First-principles data

Task: estimate the HSE06-D3(BJ)//r²SCAN+rVV10 with a ωB97M-V cluster correction result for the etch step (*Si)2(*SiCl)SiCl + CF3(g) → (*Si)2SiCl(CF3) + *SiCl• (CF3• breaking the Si-Si dimer bond) on (100) silicon with a 2×1 dimer reconstruction and every dimer atom singly Cl-terminated (simulation box with 1.18 nm² in-plane area) (remark: not checked against measurements).
Answer: adsorption energy of the pre-reaction complex (negative if exothermic) -0.14 eV and E_rxn (product minus isolated reactants) -0.36 eV

Q: What does HSE06-D3(BJ)//r²SCAN+rVV10 with a ωB97M-V cluster correction give for the etch step (*Ge)GeH(OH)2 + H2O(g) → *GeH + GeH(OH)3(g) (H2O breaking the last Ge-Ge back bond) on Ge(111), with one H on each top Ge atom (1.25 nm² cell) (remark: not checked against measurements)?
A: The adsorption energy of the pre-reaction complex (negative if exothermic) is -0.39 eV, the ΣE(isolated products) − ΣE(isolated reactants) is 0.32 eV, the relative energy of the adsorbed product state (separated reactants = 0) is 0.05 eV and the desorption energy of the gas-phase product is 0.27 eV.